According to r2SCAN+rVV10, initially bare InP(110), after adsorbing 16.3 H per nm² (1.47 nm² cell) (remark: a rebuilt layer, which a real surface needn't reach; from a provisional projection) has a mean H-P ICOHP for added H bonded to 1 P of -6.59 eV and an average H–P ICOBI of added H atoms coordinated to 1 P of 0.96.